First-principles data

When a freestanding sheet of SnBiSbSe4 is calculated with revPBE (remark: doubtful), the ionization potential is 5.41 eV. When a sheet of NbMo2ReS8 (+1% biaxial strain in its plane) is calculated with HSE06, the ionization potential is 5.97 eV. We ran revPBE+D3(BJ) on a freestanding sheet of BiSb5Se3Te6 (uniaxial strain of -0.75% parallel to the shortest primitive vector) (remark: doubtful: the k-points may have missed a band edge, or a crossing of bands) and found that its ionization potential is 4.92 eV. When a freestanding sheet of W3S4Se2 (biaxial strain ε_∥ = +1.2%) is calculated with r²SCAN (remark: doubtful), the ionization potential is 5.38 eV. We ran r²SCAN on a freestanding sheet of CrGaS2Br2 (remark: doubtful) and found that its ionization potential is 6.48 eV. When a freestanding sheet of InS (uniaxially strained in-plane by -0.75%, normal to a shortest lattice vector) is calculated with PBEsol, the ionization potential is 6.42 eV. We ran PBEsol on a sheet of SnSb2S2Te2 (+1% biaxial strain in its plane) (remark: doubtful) and found that its ionization potential is 4.66 eV. We ran WC on a freestanding sheet of TlGaSSe (remark: doubtful) and found that its ionization potential is 6.69 eV. We ran PBE on a freestanding sheet of WS2 (in the WSe2 lattice) and found that its ionization potential is 5.46 eV. We ran HSE06 on a freestanding sheet of GeSnSe4 (biaxial strain ε_∥ = +0.8%) and found that its ionization potential is 6.28 eV. When a sheet of Ga2TeSe (+3% uniaxial strain along a shortest lattice vector) is calculated with PBE (remark: doubtful), the ionization potential is 5.63 eV. When a freestanding sheet of SnGeS4 (uniaxial strain of +2% in the sheet plane, transverse to the shortest primitive vector, no Poisson relaxation) is calculated with HSEsol, the ionization potential is 7.20 eV. We ran PBE0@PBE on a freestanding sheet of GeBi2Te4 and found that its ionization potential is 5.61 eV. When a sheet of Hf2Zr2Se4Te3S (+2% uniaxial strain along a shortest lattice vector) is calculated with rSCAN, the ionization potential is 5.36 eV. When a freestanding sheet of GeBiSbTe4 is calculated with PBE (remark: doubtful), the ionization potential is 5.22 eV. We ran PBEsol on a sheet of In6Se5S (+1% uniaxial strain along a shortest lattice vector) (remark: doubtful) and found that its ionization potential is 6.05 eV. When a freestanding sheet of TiPt2S2Se4 is calculated with r²SCAN (remark: doubtful), the ionization potential is 5.80 eV. We ran PBEsol on a freestanding sheet of In2Ga2SSe3 (biaxial strain ε_∥ = +4.8%) (remark: doubtful) and found that its ionization potential is 5.67 eV. We ran PBE0@PBE on a freestanding sheet of InGaS2 (remark: doubtful) and found that its ionization potential is 7.44 eV. When a freestanding sheet of ZrNCl is calculated with PBEsol, the ionization potential is 6.65 eV. When a freestanding sheet of HfZr3S8 is calculated with AM05, the ionization potential is 6.29 eV. We ran PBEsol on a freestanding sheet of Tl2S and found that its ionization potential is 4.76 eV. When a freestanding sheet of WSeTe is calculated with r²SCAN (remark: doubtful), the ionization potential is 5.51 eV. We ran HSE06@PBE on a sheet of GaSe (+3% uniaxial strain in its plane, at right angles to a shortest lattice vector, other dimensions held) and found that its ionization potential is 6.22 eV. We ran HSE06@PBE on a freestanding sheet of SnGe3Se4 (biaxial strain ε_∥ = -1.6%) (remark: doubtful) and found that its ionization potential is 4.38 eV. We ran HSEsol on a sheet of SnPtSe4 and found that its ionization potential is 6.08 eV. When a freestanding sheet of Bi3SbTe6 (biaxial strain ε_∥ = +1%) is calculated with PBEsol, the ionization potential is 5.30 eV. When a freestanding sheet of WTe2 is calculated with LDA, the ionization potential is 4.96 eV. When a freestanding sheet of HfSn3S7Se (in the TiSn3S7Se lattice) is calculated with HSE03, the ionization potential is 6.96 eV. We ran LAK on a freestanding sheet of PbPS3 (biaxial strain ε_∥ = +4%) and found that its ionization potential is 6.47 eV. We ran PBE on a freestanding sheet of PtZrTiS6 and found that its ionization potential is 6.15 eV. When a freestanding sheet of LiO4Cl is calculated with LDA, the ionization potential is 8.06 eV.